| Crystal | Symmetry | Method | Remark | r2SCAN TS energy for N2 dissociation relative to the gas-phase molecule and clean surface [eV] |
|---|---|---|---|---|
| AlGe8Pr12Si3 (001) | Amm2 | r2SCAN | on the second side of (001), next to Al and Pr, at a higher saddle than the lowest, with the bond at 1.21 Å | -0.27 |